amorphous In-Ga-Zn oxide (In:Ga:Zn = 1:2:1), H atom (neighbours Zn at 1.54 Å (which has 3 O), Ga at 1.74 Å (4 O); nearest O at 2.28 and 2.45 Å) at an O vacancy with one H 3.9 Å away (charge -1; as H on metal; the missing O was bonded to 2 Ga and 1 Zn; the metals nearest to the vacant site are Ga at 1.3 Å, Ga at 2.1 Å, In at 2.1 Å, Ga at 3.3 Å and Ga at 3.4 Å)
functional: DFT-r2SCAN
remark: such values missed their lab check, which had only other elements; a learned potential made the glass; metals trap two of the electrons, and in HSE06 such forms are almost never as stable as charge +1
quadrupole coupling C_Q of ²H: 0.087 MHz
field-gradient asymmetry η: 0.33